Calculated properties

PBEsol on r2SCAN geometries run on Ge (Fd-3m), coherent twin boundary on (111), under 3% tensile strain along the plane's normal, counting the work against that constant stress (remark: not checked against measurements) finished: fault energy = 30.0 mJ/m²
r2SCAN on HSE06 geometries run on monoclinic ZrO₂ (P2₁/c), O-site vacancy complexed with H in an interstitial position (V_O–Hᵢ), charge -2, spin 1/2, on the O site with 4 Zr at a mean 2.21 Å, about C1 symmetry, nucleus: Zr with 1 H at 2.07 Å and 6 O at 2.07 to 2.31 Å, 3.27 Å from the atom with the most spin (remark: hardly checked against measurements for such a metal; much of the isotropic part may be the PAW potential's error; the isotropic part is numerically unsure by about 3 MHz; the orbital term is left out, and may be large; the isotropic part lacks core polarization; in a test radical the isotropic part was over 25% off the all-electron value) finished: isotropic ⁹¹Zr hyperfine coupling a = 1.18 MHz
r2SCAN-D4//ωB97X-D3(BJ) run on gas-phase reaction e + ReBr → Br⁺ + Re + 2e (remark: not checked against measurements; includes a large, rough spin-orbit shift; a ground state's spin is unsure) finished: thermochemical threshold energy at 0 K = 14.97 eV
r2SCAN + T-matrix and Boltzmann transport run on α-Al2O3 (R-3c), interstitial Li, charge +1, no free-carrier scattering, averaged over directions (remark: this method missed its lab check on dopants that give free carriers; the defect's scattering is probably a little low) finished: threshold defect concentration (lowering the lattice thermal conductivity at 300 K by 10%) = 1.3e+20 cm⁻³
B3LYP-D4/C-PCM run on oxidation of the Si–Ge bond in SiGe (modeled as a Si(GeH₃)(OH)₂-GeH₃ cluster) by H₂O₂ together with F⁻ in aqueous solution, microsolvated by 3 additional waters, 1 M etchant with its components preassociated, oxidation via a stepwise route (remark: this method missed its lab check; ωB97M-V's barriers for Ge and SiGe are far above those from measured etch rates) finished: Gibbs energy rise at 25 °C (between the two points that set ωB97M-V's barrier) = 32.3 kJ/mol
r2SCAN+SOC + Boltzmann transport with a constant mean free path run on Sn₃Zr₅B (P6₃/mcm), relaxed using the r2SCAN functional (remark: not checked against measurements) finished: transverse orbital magnetoresistance Δρ/ρ (averaged over three axes, with field times mean free path at 100 T nm) = 3.7 %, transverse orbital magnetoresistance Δρ/ρ (averaged over three axes, with field times mean free path at 1000 T nm) = 64 %, longitudinal orbital magnetoresistance Δρ/ρ (averaged over three axes, with field times mean free path at 100 T nm) = 1.5 %, longitudinal orbital magnetoresistance Δρ/ρ (averaged over three axes, with field times mean free path at 1000 T nm) = 17 %
HSE run on 2H-WS2 (P63/mmc), Zr on W's site finished: zero phonon line (electron capture at charge -1) = 0.83 eV, relaxation energy (electron capture at charge -1) = 0.02 eV, emission peak if radiative (electron capture at charge -1) = 0.81 eV, emission width at 300 K (electron capture at charge -1) = 0.08 eV
GGA-PBEsol run on B20 CoSi, Be at the Co position (BeCo) (remark: not checked against measurements) finished: relaxation volume = 0.8 Å³, slope of the formation energy with tensile biaxial strain in the (001) plane = -15 meV/%, slope of the formation energy with tensile strain under uniaxial stress along [100] = -5 meV/%
ωB97M(2)//PBE0-D3(BJ) run on gas-phase reaction InF(OH)2 → In(OH)2 + F (remark: not checked against measurements) finished: bond dissociation enthalpy at 298 K = 447.5 kJ/mol
r2SCAN-D4//ωB97X-D3(BJ) run on gas-phase abstraction Ru(cymene)(chd) + H → Ru(cyclo[CH2CHCHCHCHCH])(cymene) + H2, chd: 1,3-cyclohexadiene, cymene: p-cymene (remark: the same calculation in ωB97M-V missed its lab check on transition metals' reaction enthalpies) finished: reaction enthalpy at 298 K = -84.9 kJ/mol
RPBE//rev-vdW-DF2 run on CH₃C(CH₂)CH₃* + O* -> CH₃C(CH₂)CH₂* + OH* on W (110) finished: activation barrier from the separately adsorbed reactants = 1.44 eV
B2GP-PLYP-D3(BJ)//ωB97X-D3(BJ) run on gas-phase dissociation MoCp2Me → MoCp2 + CH3 (remark: not checked against measurements) finished: bond dissociation energy at 0 K = 1.90 eV